Simulation summary

Formula	Space group	Functional	Result
HoNiIn	P-62m	r²SCAN	electrons per atom (filled shells, Ho 5d) 2.2; band centre from the Fermi level (filled shells, Ho 5d) -2.15 eV; electrons per atom (filled shells, Ni 3d) 8.9; band centre from the Fermi level (filled shells, Ni 3d) -1.64 eV; electrons per atom (filled shells, In 5s) 1.1; band centre from the Fermi level (filled shells, In 5s) -5.94 eV
TlLiK₂Sb₂	Ibam	r2SCAN+rVV10	electrons per atom (filled shells, K 3p) 6.0; band centre from the Fermi level (filled shells, K 3p) -14.79 eV; electrons per atom (filled shells, Tl 6s) 1.3; band centre from the Fermi level (filled shells, Tl 6s) -6.62 eV; electrons per atom (filled shells, Tl 6p) 1.9; electrons per atom (filled shells, Sb 5s) 1.7
Li4PdCd	Cmcm	r²SCAN	electrons per atom (filled shells, Pd 4d) 9.7; band centre from the Fermi level (filled shells, Pd 4d) -2.64 eV; electrons per atom (filled shells, Cd 4d) 10; band centre from the Fermi level (filled shells, Cd 4d) -8.99 eV
Ga₅IrMg	P4/mmm	r²SCAN	electrons per atom (filled shells, Ir 5d) 8.1; band centre from the Fermi level (filled shells, Ir 5d) -3.49 eV; electrons per atom (filled shells, Ga 4s) 1.1; band centre from the Fermi level (filled shells, Ga 4s) -6.79 eV; electrons per atom (filled shells, Ga 4p) 2.2; band centre from the Fermi level (filled shells, Ga 4p) -4.26 eV